- rhombohedral perovskite LaAlO3, Hf-H pair (Hf_Al–H_i), charge 0, C1 symmetry: PBEsol at r2SCAN's lattice d(H–Hf) at the defect 1.899 angstrom